## Al2Cu2Pd2TiZr in No. 115, W-on-Ti substitution (W_Ti), 1 in 4
DFT-r2SCAN results
substitution energy: 2.34 eV

## As2Ga5P2Sb in No. 5
PBEsol+D3(BJ) results
remark: doubtful: it includes the strain energy of another functional's geometry
ΔHf: -0.26 eV/atom

## Ag5Cu3 in C2/m, (100) surface, 13.5 Å film
DFT-r2SCAN results
specific surface energy: 1.23 J/m^2

## brannerite-type O6Ti2U(010) surface, 5.6 Å film
PBEsol+U+SOC results
largest atomic spin magnetic moment: 1.536 Bohr magnetons
largest absolute orbital contribution to an atom's magnetic moment: 3.414 Bohr magnetons

## ordered PbSe0.5Te0.5(110) surface in No. 10, 3.8 Å film
EV93 results
electron affinity: 3.19 eV

## YMnCrSi2 in I-4m2, neutral C interstitial, 25-atom cell, from the pure elements
TM results
remark: doubtful: it includes the strain energy of another functional's geometry
formation energy E_f: 0.41 eV

## MnSn(10-11) surface in No. 191, 10.6 Å film
DFT-PBEsol results
work function: 4.36 eV

## Ga3S2Se in No. 8, free-standing 2D crystal, 1 layer
HSE06+D3(BJ) results
remark: doubtful: it includes the strain energy of another functional's geometry
ΔHf: -0.70 eV/atom

## Bi2GaSbTe6, S-on-Te substitution (S_Te) (site 5 of 6) in a sheet, 1 in 12
DFT-HSE06 results
calculated energy gap between occupied and unoccupied states: 0.949 eV

## Al4CoNi2Pt(110) surface in No. 99, 10.2 Å film
DFT-PBEsol results
density of electronic states g(E) within roughly 0.2 eV on either side of the Fermi level: 0.495 states/eV per atom
spin polarisation of the electronic states near the Fermi level: -6.69 %
largest atomic spin magnetic moment: 0.454 Bohr magnetons

## trigonal F6Li2Zr(10-11) surface, 12.6 Å film
r²SCAN+rVV10 results
electron affinity: 3.16 eV

## AlBiCa2O6(010) surface in No. 14, 5.6 Å film
DFT (LDA) results
electron affinity: 4.36 eV

## FeLaMnSi2(100) surface in No. 119, 5.9 Å film
DFT-r2SCAN results
work function: 3.69 eV

## Li4OBr2 in I4/mmm, (100) surface, 5.8 Å film
DFT-HSE06 results
specific surface energy: 0.39 J/m^2

## ClEuO3Se in No. 62
DFT-PBEsol results
ΔHf: -1.82 eV/atom

## BeP2Sr2 in No. 36
HSEsol+SOC results
remark: doubtful
calculated band gap: 0.25 eV

## Ni2Si(010) surface in No. 59, 3.8 Å film
DFT-HSE06 results
work function: 5.00 eV
measured: Ni2Si (Pnma): work function = 4.94 eV

## BaSr2LaRuZnO8 in Amm2
DFT-PBEsol results
net magnetic moment μ: 0.21 μ_B/atom

## Au2CrPd9 in No. 123
DFT-PBEsol results
remark: not the ground state
density of electronic states g(E) within roughly 0.4 eV on either side of the Fermi level: 1.228 states/eV per atom
spin polarisation of the electronic states near the Fermi level: 20.24 %
largest atomic spin magnetic moment: 2.640 Bohr magnetons

## Pd4Ag2Cu3 in C2/m, neutral Ag vacancy, 36-atom cell, from the pure elements
DFT-HSE06 results
remark: doubtful: it includes the strain energy of another functional's geometry
formation energy E_f: 1.41 eV

## Pd4Rh(10-11) surface in No. 166, 7.1 Å film
rev-vdW-DF2 results
remark: doubtful: the average over energy may be far from the value at the Fermi level itself, and can even change the other way
density of electronic states g(E) within roughly 0.2 eV on either side of the Fermi level: 1.930 states/eV per atom

## Cl6NbRb in No. 166
DFT-PBEsol results
unit-cell edge length a: 9.613 Å
lattice parameter c: 8.608 Å

## HfSe8TiV2 in No. 12, free-standing 2D crystal, 2 layers
HSE06+D3(BJ) results
calculated band gap: 0.00 eV

## Al3Pt2 in No. 164, Hf-on-Al substitution (Hf_Al) (6-fold site), 1 in 18
DFT-PBEsol results
substitution energy: 0.93 eV